First-principles data

When rhombohedral La2Th2O7 (space group R-3m) (partner: Al(001), face: (0 0 1)) is calculated with r2SCAN with HSE06's edges, the ΦBn (Al(001) contact, r2SCAN with HSE06 band edges) is 1.74 eV and the Schottky barrier height for holes φBp against aluminum (001), calculated with r2SCAN and HSE06 band-edge positions is 3.85 eV. We ran r2SCAN meta-GGA on 4H-SiC with a ZrO1.22N0.52 overlayer (remark: a learned potential made the glass) and found that its density ρ of the insulating film is 5.44 g cm⁻³ and its ε_inf (insulator) is 5.66. When hexagonal ZrNi3(10-10) covered by hexagonal Re(10-10), lattice match 3 is calculated with r2SCAN+rVV10, the ideal work of separation (W_sep) is 5.75 J/m², the shortest interatomic distance across the interface is 2.59 angstrom and the contact potential across the interface is -0.0790 eV. We ran r2SCAN+rVV10 on rhombohedral Al2O3(0001) covered by bcc Mo(110), lattice match 3 (remark: this method failed a lab check: work of separation) and found that its ideal work of separation (W_sep) is 1.45 J/m². We ran r2SCAN meta-GGA on Hf on CdSe(10-10) and found that its interfacial energy is -0.696 J/m². When tetragonal Ca3BN3(100) covered by hexagonal BeO(10-10) is calculated with r2SCAN+rVV10, the ideal work of separation (W_sep) is 1.39 J/m², the shortest interatomic distance across the interface is 1.61 angstrom and the potential step due to the interface dipole is 1.12 eV. When tetragonal Ba3Cd2Sb2F4 (space group I4/mmm) is calculated with an estimate of the branch point (r2SCAN+rVV10), the E_CNL − EV is -0.64 eV. When P63mc AlN(10-10) on Pnnm OsSb2(101), fit 2 is calculated with r2SCAN+rVV10, the ideal work of separation (W_sep) is 1.62 J/m², the shortest interatomic distance across the interface is 2.12 angstrom and the potential step due to the interface dipole is -0.291 eV. When I-4 BPO4(100) on P4/nbm BaAl2Te4(100) is calculated with r2SCAN+rVV10, the ideal work of separation (W_sep) is 0.174 J/m², the shortest interatomic distance across the interface is 3.06 angstrom and the potential step due to the interface dipole is -0.534 eV. We ran r2SCAN+rVV10 with HSE06 band edges on a film of cubic ScPt3(100) on cubic NaCl(100) (remark: this method failed a lab check: a barrier's change between two metals on one substrate) and found that its Schottky barrier Φn is 2.00 eV and its Schottky barrier Φp is 4.69 eV. We ran r2SCAN+rVV10 with HSE06 band edges on Re(0001) bonded to Y2SiO5(001) and found that its Schottky barrier Φn is 2.80 eV. We ran r2SCAN+rVV10 with HSE06 band edges on Pna21 BeSiN2(100) on Pnma SnSe(100) and found that its valence band lineup (BeSiN2 measured from SnSe) is -1.87 eV and its conduction band lineup (BeSiN2 measured from SnSe) is 3.65 eV.